Task: estimate the DFT-LDA result for As2 Bi5 In7 (space group R3m) (remark: doubtful: it includes the strain energy of another functional's geometry).
Answer: ΔHf -0.01 eV atom⁻¹

Task: estimate the BEEF-vdW result for Al1 Cu1 Mo1 (space group Imma).
Answer: atomic volume 13.9 Å3/atom